Computed values

amorphous InGaZnO4, Zn atom (neighbours O at 1.87, 1.99, 1.99 and 2.07 Å; nearest metal Ga at 2.93 Å; 2.57 Å from the defect) at interstitial H (charge 0; as H on metal; nearest metals Zn at 2.0 Å, Ga at 2.5 Å, Zn at 2.6 Å, Ga at 2.8 Å and Ga at 3.2 Å)
functional: LAK on r2SCAN geometries
remark: a learned potential made the glass; the structure isn't a minimum in HSE06; the isotropic part lacks core polarization; this form is never the stable one in HSE06
zinc-67 isotropic hyperfine constant: -10.5 MHz
⁶⁷Zn HFC tensor principal value of least magnitude: -10.1 MHz
principal value of A(⁶⁷Zn) with the second-largest magnitude: -10.5 MHz
principal value of A(⁶⁷Zn) with the largest magnitude: -11.0 MHz